When N on C's site next to S on C's site in 4H-SiC in P63mc (in its lowest form at each charge) is calculated with DD-r²SCAN (remark: not checked against measurements), the algebraically smallest eigenvalue of P_ij, the elastic dipole tensor, in the 0 charge state (positive if the crystal expands) is 9.5 eV, the intermediate principal elastic dipole component, charge 0 (sign convention: positive = expansive) is 12.6 eV and the highest principal component of the elastic dipole tensor, P_max (charge state 0, positive for expansion of the host) is 20.7 eV.

We ran hybrid DFT (HSE06) on a complex of a missing Ga atom and a Sc dopant on a Ga site in wurtzite gallium nitride in P63mc (energetically preferred configuration in each charge state) (remark: not checked against measurements) and found that its P_min (q = -1, E_F at VBM), lowest principal value of the elastic dipole tensor P_ij (P > 0 for expansion) is 6.7 eV, its second-largest principal value of the elastic dipole tensor P_ij at q = -1 with the Fermi level at the valence band edge (positive sign for expansion) is 11.7 eV and its largest principal value of the elastic dipole tensor in charge state -1 with the Fermi level at the VBM (positive for lattice expansion) is 12.9 eV.

When a complex of a Cl dopant on an O site and a C dopant on an Al site in alpha-alumina (energetically preferred configuration in each charge state) is calculated with DD-r²SCAN (remark: not checked against measurements), the P_min (q = +2, E_F at VBM), lowest principal value of the elastic dipole tensor P_ij (P > 0 for expansion) is 6.2 eV, the second-largest principal value of the elastic dipole tensor P_ij at q = +2 with the Fermi level at the valence band edge (positive sign for expansion) is 16.0 eV and the largest principal value of the elastic dipole tensor in charge state +2 with the Fermi level at the VBM (positive for lattice expansion) is 48.8 eV.

When a complex of a Zr dopant on a Si site and a C dopant on a Si site in alpha-quartz silica in P3221 (energetically preferred configuration in each charge state) is calculated with hybrid DFT (HSE06) (remark: the supercell may bias an open shell's anisotropy; not checked against measurements), the P_min (q = +1, E_F at VBM), lowest principal value of the elastic dipole tensor P_ij (P > 0 for expansion) is 0.0 eV, the second-largest principal value of the elastic dipole tensor P_ij at q = +1 with the Fermi level at the valence band edge (positive sign for expansion) is 4.0 eV and the largest principal value of the elastic dipole tensor in charge state +1 with the Fermi level at the VBM (positive for lattice expansion) is 6.0 eV.

We ran hybrid DFT (HSE06) on a complex of an Y dopant on a Hf site and a N dopant on an O site in hafnium oxide in Pca21 (energetically preferred configuration in each charge state) (remark: not checked against measurements) and found that its P_min (q = +2, E_F at VBM), lowest principal value of the elastic dipole tensor P_ij (P > 0 for expansion) is 10.3 eV, its second-largest principal value of the elastic dipole tensor P_ij at q = +2 with the Fermi level at the valence band edge (positive sign for expansion) is 19.4 eV and its largest principal value of the elastic dipole tensor in charge state +2 with the Fermi level at the VBM (positive for lattice expansion) is 21.2 eV.

We ran DFT (r2SCAN) on a complex of a Zn dopant on a Ga site and a N dopant on an O site in beta-gallium oxide in C2/m (energetically preferred configuration in each charge state) (remark: the pair may not be bound; the supercell may bias an open shell's anisotropy; not checked against measurements) and found that its P_min (q = -1, E_F at VBM), lowest principal value of the elastic dipole tensor P_ij (P > 0 for expansion) is 4.0 eV, its second-largest principal value of the elastic dipole tensor P_ij at q = -1 with the Fermi level at the valence band edge (positive sign for expansion) is 6.6 eV and its largest principal value of the elastic dipole tensor in charge state -1 with the Fermi level at the VBM (positive for lattice expansion) is 8.7 eV.